Calculated properties

Calculations on Ba2MoN2 in R-3 with r²SCAN yield a crystallographic density Dx of 4.37 g/cc, an atomization energy per atom of 4.59 eV per atom and a density of states at the Fermi level of 0.53 per eV per atom.